Q: What does HSE06+D3 give for Br1 C1 N1 (Pmmn, no. 59) (at 8 gigapascals)?
A: The lowest ω_opt(Γ) (< 0 if imaginary) is 90.84 cm^-1.